Simulation summary

| Compound | Symmetry | Method | Formation energy [eV/atom] |
|---|---|---|---|
| hexagonal Re2BC | #187 | r2SCAN | -0.14 |